DFT results

At the r²SCAN+D3(BJ) level, P substituting for S (site 1 of 7) in Mo2V2S7Se (P1) (1 in 14) shows a D(E) averaged from about 0.4 eV below to about 0.4 eV above E_F of 0.427 states/eV per atom.

According to HSE06, a Zn-for-Mg substitution in Pd5YMg2 (I4/mmm, tetragonal) (1 in every 8 substituted) has a D(E) averaged from about 0.4 eV below to about 0.4 eV above E_F of 0.265 states/eV per atom.

At the r²SCAN+SOC level, an Ag-for-Mg substitution in Ga2Cu3Mg (P6_3/mmc, hexagonal) (1 in every 6 substituted) shows a D(E) averaged from about 0.4 eV below to about 0.4 eV above E_F of 0.260 states/eV per atom.

At the r²SCAN level, a neutral vacancy on the O sublattice in In2Ba4O (P2_1/m, monoclinic) (28-atom simulation cell) shows a D(E) averaged from about 0.4 eV below to about 0.4 eV above E_F of 0.793 states/eV per atom.

According to GGA-PBEsol, a Li-for-Ag substitution (next to 4 Ag and 12 Au) in Ag3Au8Sr (Cm, monoclinic) (11.1% Li-doped) has a D(E) averaged from about 0.4 eV below to about 0.4 eV above E_F of 0.240 states/eV per atom.

According to AM05, a neutral vacancy on the W sublattice in W2TiZrSi8 (C222, orthorhombic) (24-atom simulation cell) has a D(E) averaged from about 0.4 eV below to about 0.4 eV above E_F of 0.313 states/eV per atom.

At the r²SCAN level, a neutral Al-on-Ge antisite defect in AlFeGe (I4mm, tetragonal) (27-atom simulation cell) (remark: doubtful: the average over energy may be far from the value at the Fermi level itself, and can even change the other way) shows a D(E) averaged from about 0.4 eV below to about 0.4 eV above E_F of 0.163 states/eV per atom and a spin polarization ratio near the Fermi energy of 83.62 %.

According to HSE06, a neutral vacancy on the Sn sublattice in Sn4Ag (C2/m, monoclinic) (30-atom simulation cell) has a D(E) averaged from about 0.4 eV below to about 0.4 eV above E_F of 0.382 states/eV per atom.

According to GGA-PBEsol, Ti3Fe3AsP2 (P-62m) has a D(E) averaged from about 0.4 eV below to about 0.4 eV above E_F of 0.760 states/eV per atom and an E_mix (ref. TiFeP and TiFeAs, both P-62m) of 15.78 meV per atom.

According to WC, a C-for-N substitution (site 3 of 5) in AlGa7N5As3 (P1, triclinic) (1 in every 10 substituted) has a D(E) averaged from about 0.4 eV below to about 0.4 eV above E_F of 0.077 states/eV per atom.

According to GGA-PBEsol, Ga substituting for As in Pt5NiAs (Pmmm) (1 in 4) has a D(E) averaged from about 0.4 eV below to about 0.4 eV above E_F of 1.124 states/eV per atom, a total magnetization of the cell of 0.000 Bohr magnetons and a largest on-site spin moment of 0.688 Bohr magnetons.

At the OFR2 level, a Sc-for-Pt substitution (site 1 of 2) in D024 Pt3Ti (1 in every 24 substituted) shows a D(E) averaged from about 0.4 eV below to about 0.4 eV above E_F of 0.577 states/eV per atom.

According to vdW-DF-cx, an Au-for-Mo substitution (11-fold site) in Al8Mo3 (C2/m, monoclinic) (16.7% Au-doped) has a D(E) averaged from about 0.4 eV below to about 0.4 eV above E_F of 0.324 states/eV per atom.

According to HSE06, a Pt-for-Au substitution (site 4 of 4) in Sn3In3Au4 (P3m1, trigonal) (25% Pt-doped) has a D(E) averaged from about 0.4 eV below to about 0.4 eV above E_F of 0.295 states/eV per atom.

At the mBEEF level, a Tl-for-Al substitution in Al2Zn4Ca (I4/mmm, tetragonal) (1 in every 8 substituted) shows a D(E) averaged from about 0.4 eV below to about 0.4 eV above E_F of 0.362 states/eV per atom.

At the TM level, Pt substituting for Pd in PdCo3SiGe3 (Cm) (1 in 4) shows a D(E) averaged from about 0.4 eV below to about 0.4 eV above E_F of 0.557 states/eV per atom.

According to HSE06+D3(BJ), a neutral Hf-on-Ti antisite defect in TiHf2Te6 (R-3, rhombohedral) (36-atom simulation cell) has a D(E) averaged from about 0.4 eV below to about 0.4 eV above E_F of 0.207 states/eV per atom.

According to HSEsol, Nb substituting for Zr in ZrMn4In (F-43m) (1 in 4) (remark: doubtful: the result may owe much to the strain of another method's geometry) has a D(E) averaged from about 0.4 eV below to about 0.4 eV above E_F of 0.432 states/eV per atom, a spin polarization ratio near the Fermi energy of 5.59 %, a total magnetization of the cell of 53.08 Bohr magnetons and a largest on-site spin moment of 3.587 Bohr magnetons.

According to r²SCAN, GaIr7 (Fm-3m, cubic) has a D(E) averaged from about 0.4 eV below to about 0.4 eV above E_F of 0.776 states/eV per atom.

According to HSE06, a neutral Pt vacancy in Mo6PtAl (P-4m2) (32-atom cell) has a D(E) averaged from about 0.4 eV below to about 0.4 eV above E_F of 0.559 states/eV per atom.

At the r²SCAN+SOC level, a Zn-for-Pt substitution in Cu4Pt3 (R3, rhombohedral) (16.7% Zn-doped) shows a D(E) averaged from about 0.4 eV below to about 0.4 eV above E_F of 0.414 states/eV per atom.

According to HSE12, Ag3Pd4Te (I4/mmm, tetragonal) has a D(E) averaged from about 0.4 eV below to about 0.4 eV above E_F of 0.311 states/eV per atom.

At the TPSS level, Ru6GeSi5 (Pmmm, orthorhombic) shows a D(E) averaged from about 0.4 eV below to about 0.4 eV above E_F of 0.168 states/eV per atom.

At the HSE06 level, an Ag-for-Mg substitution (next to 6 Mg, 4 Sr and 2 Zn) in ZnMg4Sr (Pmma, orthorhombic) (1 in every 16 substituted) shows a D(E) averaged from about 0.4 eV below to about 0.4 eV above E_F of 0.430 states/eV per atom.